- Sc2Mg3Co2 (Cmmm): DFT-r2SCAN mean atoms-in-molecules (AIM) charge on Sc 1.41 e, mean atoms-in-molecules (AIM) charge on Mg 0.21 e, mean atoms-in-molecules (AIM) charge on Co -1.73 e
- Ti4Ni2C (Fd-3m): DFT-r2SCAN mean atoms-in-molecules (AIM) charge on Ti 1.33 e, mean atoms-in-molecules (AIM) charge on Ni -1.59 e, mean atoms-in-molecules (AIM) charge on C -2.14 e
- Y2Ag3Ga (Pmm2): DFT-r2SCAN mean atoms-in-molecules (AIM) charge on Y 1.68 e, mean atoms-in-molecules (AIM) charge on Ag -0.89 e, mean atoms-in-molecules (AIM) charge on Ga -0.68 e
- Ti2Ta2Rh (I4/mmm): DFT-r2SCAN mean atoms-in-molecules (AIM) charge on Ti 1.16 e, mean atoms-in-molecules (AIM) charge on Ta -0.39 e, mean atoms-in-molecules (AIM) charge on Rh -1.55 e
- Ti3Pt2In3 (P-62m): DFT-r2SCAN mean atoms-in-molecules (AIM) charge on Ti 1.37 e, mean atoms-in-molecules (AIM) charge on Pt -1.69 e, mean atoms-in-molecules (AIM) charge on In -0.24 e
- TiWIr6 (P-6m2): DFT-r2SCAN mean atoms-in-molecules (AIM) charge on Ti 1.63 e, mean atoms-in-molecules (AIM) charge on W 1.34 e, mean atoms-in-molecules (AIM) charge on Ir -0.49 e
- Rb2ZrS3 (Cmcm): r²SCAN+rVV10 mean atoms-in-molecules (AIM) charge on Rb 0.83 e, mean atoms-in-molecules (AIM) charge on Zr 2.11 e, mean atoms-in-molecules (AIM) charge on S -1.25 e
- Sc4Mg5Ni2 (P2/m): DFT-r2SCAN mean atoms-in-molecules (AIM) charge on Sc 1.26 e, mean atoms-in-molecules (AIM) charge on Mg 0.11 e, mean atoms-in-molecules (AIM) charge on Ni -2.79 e
- RbK3Cd2H8 (P-3m1): DFT-r2SCAN mean atoms-in-molecules (AIM) charge on Rb 0.80 e, mean atoms-in-molecules (AIM) charge on K 0.84 e, mean atoms-in-molecules (AIM) charge on Cd 0.48 e, mean atoms-in-molecules (AIM) charge on H -0.53 e
- Na2Cd3Si3O10 (C2/c): DFT-r2SCAN mean atoms-in-molecules (AIM) charge on Na 0.88 e, mean atoms-in-molecules (AIM) charge on Cd 1.37 e, mean atoms-in-molecules (AIM) charge on Si 3.30 e, mean atoms-in-molecules (AIM) charge on O -1.58 e
- Zr6CrSb2 (P-62m): DFT-r2SCAN mean atoms-in-molecules (AIM) charge on Zr 0.92 e, mean atoms-in-molecules (AIM) charge on Cr -1.81 e, mean atoms-in-molecules (AIM) charge on Sb -1.85 e
- C14H11DyN2O11 (P-1): r²SCAN+rVV10 mean atoms-in-molecules (AIM) charge on N -1.32 e, mean atoms-in-molecules (AIM) charge on H 0.45 e, mean atoms-in-molecules (AIM) charge on Dy 2.30 e, mean atoms-in-molecules (AIM) charge on C 0.66 e, mean atoms-in-molecules (AIM) charge on O -1.26 e
- MgNi4Zn3 (P4/mmm): DFT-r2SCAN mean atoms-in-molecules (AIM) charge on Mg 1.58 e, mean atoms-in-molecules (AIM) charge on Ni -0.47 e, mean atoms-in-molecules (AIM) charge on Zn 0.10 e
- LaMg11Ag (C2/m): DFT-r2SCAN mean atoms-in-molecules (AIM) charge on La 1.10 e, mean atoms-in-molecules (AIM) charge on Ag -4.86 e
- ScNi2In2 (P4/nmm): DFT-r2SCAN mean atoms-in-molecules (AIM) charge on Sc 1.58 e, mean atoms-in-molecules (AIM) charge on Ni -0.66 e, mean atoms-in-molecules (AIM) charge on In -0.13 e
- SmCd2 (P6/mmm): DFT-r2SCAN mean atoms-in-molecules (AIM) charge on Sm 1.35 e, mean atoms-in-molecules (AIM) charge on Cd -0.68 e
- Nb14MoPd (P4/mmm): DFT-r2SCAN mean atoms-in-molecules (AIM) charge on Nb 0.15 e, mean atoms-in-molecules (AIM) charge on Mo -0.68 e, mean atoms-in-molecules (AIM) charge on Pd -1.36 e
- HfZn3 (Cmcm): DFT-r2SCAN mean atoms-in-molecules (AIM) charge on Hf 1.39 e, mean atoms-in-molecules (AIM) charge on Zn -0.46 e
- MgCu2Zn3 (P6_3/mmc): DFT-r2SCAN mean atoms-in-molecules (AIM) charge on Mg 1.60 e, mean atoms-in-molecules (AIM) charge on Cu -0.57 e, mean atoms-in-molecules (AIM) charge on Zn -0.15 e
- LaSc2Cu4Al (R-3m): DFT-r2SCAN mean atoms-in-molecules (AIM) charge on La 1.40 e, mean atoms-in-molecules (AIM) charge on Sc 1.45 e, mean atoms-in-molecules (AIM) charge on Cu -1.29 e, mean atoms-in-molecules (AIM) charge on Al 0.84 e
- Co3AuSi6 (R-3m): DFT-r2SCAN mean atoms-in-molecules (AIM) charge on Co -1.01 e, mean atoms-in-molecules (AIM) charge on Au -0.51 e, mean atoms-in-molecules (AIM) charge on Si 0.59 e
- Ba2AuGa7 (P-4m2): DFT-r2SCAN mean atoms-in-molecules (AIM) charge on Ba 1.23 e, mean atoms-in-molecules (AIM) charge on Au -0.96 e, mean atoms-in-molecules (AIM) charge on Ga -0.21 e
- Pd2AgGa8 (C2/m): DFT-r2SCAN mean atoms-in-molecules (AIM) charge on Pd -0.77 e, mean atoms-in-molecules (AIM) charge on Ag -0.27 e, mean atoms-in-molecules (AIM) charge on Ga 0.23 e
- MgRh5 (Cmmm): DFT-r2SCAN mean atoms-in-molecules (AIM) charge on Mg 1.61 e, mean atoms-in-molecules (AIM) charge on Rh -0.32 e
- SrSiO3 (P-1): DFT-r2SCAN mean atoms-in-molecules (AIM) charge on Sr 1.67 e, mean atoms-in-molecules (AIM) charge on Si 3.30 e, mean atoms-in-molecules (AIM) charge on O -1.66 e
- La5Al (Cmmm): DFT-r2SCAN mean atoms-in-molecules (AIM) charge on La 0.30 e, mean atoms-in-molecules (AIM) charge on Al -1.51 e
- FrRbCu2Po2 (Cm): r²SCAN+rVV10 mean atoms-in-molecules (AIM) charge on Fr 0.72 e, mean atoms-in-molecules (AIM) charge on Rb 0.78 e, mean atoms-in-molecules (AIM) charge on Cu 0.02 e, mean atoms-in-molecules (AIM) charge on Po -0.77 e
- Ba2AsP (Cm): r²SCAN+rVV10 mean atoms-in-molecules (AIM) charge on Ba 1.26 e, mean atoms-in-molecules (AIM) charge on As -1.20 e, mean atoms-in-molecules (AIM) charge on P -1.32 e
- Zr2Ru3In (P4/mmm): DFT-r2SCAN mean atoms-in-molecules (AIM) charge on Zr 1.58 e, mean atoms-in-molecules (AIM) charge on Ru -1.20 e, mean atoms-in-molecules (AIM) charge on In 0.46 e
- Tl2MgF8 (C2/m): DFT-r2SCAN mean atoms-in-molecules (AIM) charge on Tl 2.00 e, mean atoms-in-molecules (AIM) charge on Mg 1.80 e, mean atoms-in-molecules (AIM) charge on F -0.73 e
- Nb3S5 (P1): DFT-r2SCAN mean atoms-in-molecules (AIM) charge on Nb 1.61 e, mean atoms-in-molecules (AIM) charge on S -0.97 e
- MgV3O6 (P1): r²SCAN+U mean atoms-in-molecules (AIM) charge on Mg 1.76 e, mean atoms-in-molecules (AIM) charge on V 2.01 e, mean atoms-in-molecules (AIM) charge on O -1.30 e